Simulation summary

1. monoclinic Nd2NI3 (#12), (40-3)-oriented surface: r²SCAN+rVV10 surface energy 0.16 J/m2